Formula	Symmetry	System	Functional	Remark	net spin moment [μB per atom]	experiment
dimanganese diphosphate (Mn$_{2}$P$_{2}$O$_{7}$)	No. 12	at the lattice parameters of Co$_{2}$P$_{2}$O$_{7}$	HSE06	-	0.91	-
MnFe3Co2Ni2	Amm2	at 5 GPa	r2SCAN	-	1.99	-
Co$_{7}$Ti	No. 187	biaxially strained by +1.5% in the (0001) plane	LDA	-	0.95	-
Ac$_{2}$KOsSe$_{6}$	No. 225	-	PBEsol	-	0.07	-
Ga$_{4}$MnNi	No. 123	-	r2SCAN	-	0.54	-
ordered MnTe$_{0.375}$Se$_{0.625}$	No. 8	-	rVV10	not the ground state	1.41	-
Cr3GaTiSe8	R3m	spins 120° order	LDA	-	0.00	-
ordered SnVS$_{0.5}$Se$_{3.5}$	No. 156	at the lattice parameters of Ti$_{2}$V$_{2}$SSe$_{7}$	HSE06+D3(BJ)	-	0.18	-
CrMn$_{3}$Te$_{8}$	No. 166	-	optB88-vdW	-	0.95	-
Al$_{3}$Mn$_{2}$Pd	No. 123	moments aligned ferromagnetically	LDA	-	0.66	-
AgO$_{6}$V$_{2}$	No. 2	-	PBEsol+U	-	0.11	-
AlCo$_{2}$Zr	No. 123	P4/mmm atomic arrangement with 67% mixed pairs	r2SCAN	-	0.28	AlCo2Zr (Fm-3m): saturation moment per atom 0.152 μB (at 4.2 or 5 K)